Computed values

Compound & Space group & Case & Functional & Remark & Result \\
\hline
CH$_{2}$-bridged OSG (SiCOH) with CH$_{2}$ at 25% of the bridging sites (modeled as Si$_{32}$C$_{16}$O$_{48}$H$_{32}$) & - & one CO molecule, at the diffusion bottleneck of one model cell, within a ring of 8 silicon, 2 carbon and 6 oxygen atoms, centred 2.13 Å from the nearest atom of the undistorted glass, with a closest contact of 2.21 Å between O and H & PBE0-D3(BJ) on r2SCAN+rVV10 geometries & not checked against measurements; the glass is a bond-switching model & gas permeation barrier, taken as the maximum insertion energy along the easiest path through the glass with respect to the free gas 0.84 eV; diffusion barrier (highest point on the lowest-barrier path through the glass, relative to the lowest-energy site) 1.18 eV \\
the reaction C2H5* → C2H4* + H* on Ru(10-15) & - & - & r2SCAN+rVV10//rev-vdW-DF2 & not checked against measurements & ΔE$_{rxn}$ (species adsorbed separately) -0.58 eV \\
amorphous InGaZnO4 (cooled at 3 K/ps) & - & O atom (bonded to 1 Ga and 3 Zn; 2.72 Å from the defect) at an O vacancy holding one H (charge +1; as H on metal; the missing O was bonded to 1 Ga and 3 Zn; nearest metals Ga at 1.8 Å, Zn at 1.9 Å, Zn at 2.9 Å, Zn at 3.1 Å and Ga at 3.3 Å) & DFT-r2SCAN & not checked against measurements; a learned potential made the glass; includes a lasting rearrangement of the glass; without the cell's charged background, about 0.2 eV higher per unit of positive charge; with the core hole its sign may differ & initial-state contribution to the O 1s binding energy shift from the average over O atoms in the defect-free film 0.13 eV; initial-state O 1s core-level shift (CLS) from the same atom's binding energy in the pristine structure 0.01 eV \\
amorphous SiO$_{2}$ surface bearing 4.1 OH groups per nm² & - & reaction O-H* + (O)2TaCl3* → (O)3TaCl2* + HCl (later ligand exchange; following O-H* + TaCl5 → O-TaCl4* + HCl and then O-H* + O-TaCl4* → (O)2TaCl3* + HCl; the grafted Ta is bonded to two O of the surface), periodic surface cell, 1.45 nm² & transition-state theory on RPBE//r2SCAN+rVV10 & r2SCAN+rVV10 missed its lab check on barriers; may be largely strain; one patch of a glass that a learned potential made & log10 of the rate constant in s⁻¹ at 100 °C -3.8; log10 of the rate constant in s⁻¹ at 200 °C -0.4; log10 of the rate constant in s⁻¹ at 300 °C 1.8; log10 of the rate constant in s⁻¹ at 400 °C 3.3 \\
corundum (aluminum oxide) & - & hafnium substitutional on aluminum, charge -1, atom: Hf with 6 O at 2.03 to 2.22 Å, part of the defect & HSE06 ΔSCF on r2SCAN geometries & such values missed their lab check, which had only other elements; the frozen core may make Hf's shifts 10 to 20% too large & Hf 4f core-level binding energy shift relative to substitutional Hf on the Al site in charge state +1 -2.96 eV \\
monoclinic HfO2 & P21/c & interstitial Ru, net spin 1 μB at charge +3 and 2 μB at charge +2 & DFT-HSE06 & a lower electronic state was found; the spin is unsure; the host also self-traps holes; such barriers missed their lab check, and real ones can be far lower & E$_{b}$,p (classical, CC diagram, q = +2 before capture) 0.07 eV; Marcus hole-capture barrier, q = +2 0.00 eV \\
dissociative electron attachment to gas-phase Zn(OAc)$_{2}$ forming OAc⁻ and Zn(OAc) & - & - & B2GP-PLYP-D3(BJ)//ωB97X-D3(BJ) & not checked against measurements & 0 K thermochemical limit for the reaction 1.24 eV \\
Mo (molybdenum) & Im-3m & coherent twin boundary on (112), ε$_{∥}$ = −2% (biaxial, in-plane, tension positive) & PBEsol on r2SCAN geometries & not checked against measurements & fault energy per unit area 539 mJ/m² \\
gas-phase dissociative ionization e⁻ + nPrOH → CH2CH2OH⁺ (rearranged) + CH3 + 2 e⁻ & - & parent molecule: 1-propanol & CCSD(T)//ωB97X-D3(BJ) & - & 0 K thermochemical limit for the reaction 10.20 eV \\
amorphous Ga$_{2}$O$_{3}$ (a-Ga$_{2}$O$_{3}$) & - & O atom (neighbours Ga at 1.84 Å (which has 4 O), Ga at 1.92 Å (5 O), Ga at 1.93 Å (3 O); 2.7 Å from the defect) at an O vacancy (charge +1; the missing O was bonded to 3 Ga; nearest metals Ga at 1.9 Å, Ga at 2.3 Å, Ga at 2.5 Å, Ga at 2.7 Å and Ga at 2.9 Å) & LAK on r2SCAN geometries & not checked against measurements; a learned potential made the glass; the structure isn't a minimum in HSE06; this form is never the stable one in HSE06 & isotropic component of the ¹⁷O hyperfine tensor -125 MHz; ¹⁷O hyperfine principal value (smallest in magnitude) -115 MHz; ¹⁷O hyperfine principal value (intermediate in magnitude) -115 MHz; oxygen-17 principal hyperfine parameter A of largest magnitude -145 MHz \\
the gas-phase dissociative electron attachment e⁻ + SnH2(OMe) → SnH2⁻ + OCH3 & - & - & PBE0-D3(BJ)//ωB97X-D3(BJ) & not checked against measurements & 0 K thermochemical limit for the reaction 0.86 eV \\
isolated neutral Fe–Ru atom pair & - & energy: CM frame, scattering: classical, potential: repulsive part, state: lowest found & scalar-relativistic PBE0 & not checked against measurements & momentum-transfer cross section at 100 eV 3.60 Å²; momentum-transfer cross section at 300 eV 2.35 Å²; momentum-transfer cross section at 1000 eV 1.36 Å²; momentum-transfer cross section at 3000 eV 0.729 Å² \\
wurtzite aluminum nitride & P6$_{3}$mc & carbon substitutional on aluminum, charge +2, spin 1/2, about Cs symmetry, nucleus: Al with 4 N at 1.86 to 1.88 Å, 1.88 Å from the atom with the most spin, mean of 2 alike & DD-PBE0 on HSE06 geometries & - & ²⁷Al nuclear quadrupole coupling constant (NQCC) -3.68 MHz; spin-up minus spin-down electron count in the atom's Voronoi cell 0.001 electrons \\
amorphous In-Ga-Zn oxide (In:Ga:Zn = 5:1:6) & - & O atom (neighbours Zn at 1.93 Å (which has 4 O), In at 2.08 Å (5 O), In at 2.19 Å (6 O)), defect-free, quenched sample 3, 1 eV broadening, energy scale calibrated to ZnO's measured peak & r2SCAN with half a core hole & such values missed their lab check; a learned potential made the glass & rising-edge energy at 0.25 Mb in the O K-edge absorption spectrum 530.52 eV; O K-edge XAS intensity-weighted average energy (IWAE, 528–548 eV) 538.38 eV; position of the 1st of 3 absorption peaks at the O K edge 532.3 eV; O K-edge XAS peak position (peak 2 of 3) 537.4 eV; O K-edge photoabsorption peak location (no. 3 of 3) 547.0 eV \\
isolated Cr atom on suspended single-layer h-BN with a V_B defect whose 3 nearest-neighbour atoms are replaced by O & - & - & RPBE on r2SCAN+rVV10 geometries & not checked against measurements; assumes that the spin changes freely & barrier to cross the sheet from its landing position 2.32 eV \\
Cu2O & Pn-3m & C on O's site & DFT-HSE06 & - & lowest stable charge state -2 e \\